Simulation summary

cubic ZnCu2Zr [#225] | WC | density of states within about 0.2 eV of the Fermi level 0.328 states/eV per atom | mean Fermi velocity 5.564 10⁵ m/s
monoclinic VCa5O6 [#12], neutral Ca vacancy defect (site 2 of 3), 36-atom supercell | HSE06 (remark: not the ground state) | calculated gap between filled and empty levels 2.482 eV | net spin moment of the cell 7 μB | largest spin moment on one atom 2.461 μB